Simulation summary

When MoCrLiCl$_{7}$ (space group No. 13) is calculated with r²SCAN, the ΔH$_{f}$ is -1.50 eV per atom.